First-principles data

Cd on Ga's site next to F on N's site in wurtzite GaN (P63mc) (charge 0, spin 1/2, about C1 symmetry) was studied in DD-PBE0 on HSE06 geometries (remark: this charge is never the stable one), where its total spin population on the Cd atoms equals 0.11 electrons, its total spin population on the F atoms equals 0.12 electrons, its total spin population on the Ga atoms equals 0.40 electrons and its total spin population on the N atoms equals 0.37 electrons.